Compound  Space group  Case  Theory  Result
AgGaAl<sub>2</sub>(10-14)  No. 166  -  r2SCAN  surface energy 0.61 J/m2
Cd<sub>2</sub>ZnS<sub>3</sub>  No. 44  -  r2SCAN+rVV10  density 4.66 g/cm³; energy above competing phases 11 meV/atom; cohesive energy 3.09 eV/atom
ThFe<sub>3</sub>Al<sub>2</sub>  No. 65  -  r2SCAN  volume 16.6 Å³/atom
Eu<sub>2</sub>PBr<sub>2</sub>  No. 164  -  r2SCAN+rVV10  computed band gap 0.00 eV
WP  P-6m2  interstitial He  r2SCAN  binding energy of one added He atom -4.52 eV; volume that one added He atom takes up 6.1 Å³; change of the cell's net moment with one He atom added 0.00 μB
Sr3Co2O6  R-3c  (11-20) surface  the study of adsorption in HSE06 (starting from r2SCAN's structures)  adsorption energy of H by HSE06 -1.61 eV
Ga<sub>24</sub>Ge<sub>5</sub>O<sub>46</sub>(CO<sub>2</sub>)  No. 10  -  r2SCANh  magnetic moment 0.00 μB/atom
Ba<sub>6</sub>Ga<sub>2</sub>O  No. 14  -  HSE06  computed band gap 0.00 eV